First-principles data

[r²SCAN+rVV10] VPt2S6 [P-3m1]: mean density of states in a window of roughly ±0.4 eV centred on E_F = 0.316 states/eV per atom, spin polarisation near the Fermi level = 72.81 %, largest local magnetic moment (spin contribution) = 1.337 Bohr magnetons
[r²SCAN+SOC] rhombohedral GaCs3F6(11-20) surface [R-3], 10.1 Å thick layer (remark: doubtful: it includes the strain energy of another functional's geometry): surface energy per unit area = 0.29 J/m2
[DFT (PBEsol)] cubic InNb6Ta [Pm-3], neutral Nb(Ta) defect, 32-atom supercell, referenced to the pure elements: defect formation energy = 0.15 eV
[DFT (PBEsol)] orthorhombic Rh5Ba2Ge4 [Fmmm], neutral Rh(Ge) defect, 33-atom supercell, referenced to the pure elements: defect formation energy = 2.15 eV
[HSE06 hybrid DFT] CaZn3Ga [I4mm], Pb substituting for Ga, 1 in 5: substitution energy = 0.36 eV
[sX-LDA] cubic TlCl(001) surface [Fm-3m], 12.7 Å thick layer: VBM depth below vacuum = 6.07 eV
[HSE06 hybrid DFT] monoclinic RhCuNb10 [C2/m]: enthalpy of formation = -0.08 eV/atom
[optPBE-vdW] cubic CuPdYLa [F-43m] (remark: doubtful: it includes the strain energy of another functional's geometry): enthalpy of formation = -0.52 eV/atom
[r2SCAN meta-GGA] rhombohedral HgNa2K2As2(11-20) surface [R-3m], 10.6 Å thick layer: VBM depth below vacuum = 3.25 eV
[r²SCAN+D3(BJ)-ATM] MgCd5S4Te2 [Cm], neutral Cd vacancy (site 3 of 5), 36-atom cell (remark: doubtful: the moment doesn't fit the electron count, so bands are partly filled on this k-mesh): M_tot per cell = 1 Bohr magnetons, largest local magnetic moment (spin contribution) = 0.126 Bohr magnetons
[DFT (PBEsol)] V3Ru2Ga2 [R-3m], (10-11) surface, 10.7 Å film: mean density of states in a window of roughly ±0.2 eV centred on E_F = 0.790 states/eV per atom
[HISS+SOC] trigonal ordered YPt2In0.5Ga0.5 [P-3m1]: calculated band gap = 0.00 eV